Calculated properties

[MACE-MPA-0 (machine-learned potential)] Co₂Cu (P4/mmm): volume per atom = 13.9 Å³/atom